First-principles data

| crystal | symmetry | case | theory | result |
|---|---|---|---|---|
| MoBe3 | R-3m | - | r2SCAN | ρ_calc 5.31 g cm⁻³; formation energy ΔE_cp relative to the most competing phases 11 meV atom⁻¹; atomization energy per atom 4.51 eV atom⁻¹; electronic density of states at the Fermi level N(E_F) 0.19 per eV per atom |
| NaCuMnTe2 | P-6m2 | - | r2SCAN | ρ_calc 5.09 g cm⁻³; atomization energy per atom 3.14 eV atom⁻¹ |
| Na5NiO2S | P4/mmm | - | r2SCAN | ρ_calc 2.39 g cm⁻³; formation energy ΔE_cp relative to the most competing phases 19 meV atom⁻¹; atomization energy per atom 3.32 eV atom⁻¹ |
| ZnGa2SnAs4 | I-42m | - | r2SCAN | ρ_calc 5.39 g cm⁻³; formation energy ΔE_cp relative to the most competing phases 5 meV atom⁻¹; atomization energy per atom 3.09 eV atom⁻¹ |
| Mn2(BO3)(CO3) | P-1 | - | r2SCAN | ρ_calc 3.92 g cm⁻³; atomization energy per atom 5.74 eV atom⁻¹ |
| natisite-type Li2TiSiO5 | - | - | PBEsol | ρ_calc 3.11 g cm⁻³ |
| hexagonal SrNiO3 | - | - | PBE | ρ_calc 5.25 g cm⁻³; formation energy ΔE_cp relative to the most competing phases -61 meV atom⁻¹; atomization energy per atom 4.82 eV atom⁻¹ |
| Ta2Co4RhIr | P4/mmm | - | r2SCAN | ρ_calc 14.29 g cm⁻³; formation energy ΔE_cp relative to the most competing phases 22 meV atom⁻¹; atomization energy per atom 6.21 eV atom⁻¹; electronic density of states at the Fermi level N(E_F) 0.63 per eV per atom |
| SrRhF8 | P-1 | - | r2SCAN | ρ_calc 3.77 g cm⁻³; formation energy ΔE_cp relative to the most competing phases 59 meV atom⁻¹; atomization energy per atom 3.64 eV atom⁻¹ |
| KNiFeCl6 | P21/m | - | r²SCAN+U+rVV10 | ρ_calc 2.98 g cm⁻³; formation energy ΔE_cp relative to the most competing phases 102 meV atom⁻¹ |
| Pt2RhSi | P4/mmm | no spin | r2SCAN | ρ_calc 15.37 g cm⁻³; atomization energy per atom 5.76 eV atom⁻¹; electronic density of states at the Fermi level N(E_F) 0.54 per eV per atom |
| Be5NiN3 | P-6m2 | - | r2SCAN | ρ_calc 3.41 g cm⁻³; atomization energy per atom 4.98 eV atom⁻¹; electronic density of states at the Fermi level N(E_F) 0.14 per eV per atom |
| Ca2Ni3Mn2O12 | P-1 | - | r²SCAN+U | ρ_calc 4.25 g cm⁻³; formation energy ΔE_cp relative to the most competing phases 35 meV atom⁻¹ |
| SrPb3S4 | Pm-3m | - | r²SCAN+rVV10 | ρ_calc 6.57 g cm⁻³; formation energy ΔE_cp relative to the most competing phases -3 meV atom⁻¹; atomization energy per atom 4.08 eV atom⁻¹ |
| Zr6As2O | C2/m | - | r2SCAN | ρ_calc 7.11 g cm⁻³; formation energy ΔE_cp relative to the most competing phases 38 meV atom⁻¹; atomization energy per atom 6.07 eV atom⁻¹; electronic density of states at the Fermi level N(E_F) 0.54 per eV per atom |
| HgCN2 | P21/c | - | r²SCAN+rVV10 | ρ_calc 6.65 g cm⁻³; formation energy ΔE_cp relative to the most competing phases 439 meV atom⁻¹; atomization energy per atom 4.10 eV atom⁻¹ |